First-principles data

Task: estimate the PBE result for NbTiN₂ (Pmm2).
Answer: bulk modulus 278 GPa